Task: estimate the r²SCAN result for DyP5 [No. 11] (600 K).
Answer: lattice thermal conductivity along the a axis within a single 100 nm grain 2.0 W/mK, κL along b in a single 100 nm grain 3.0 W/mK and κL along c in a single 100 nm grain 2.4 W/mK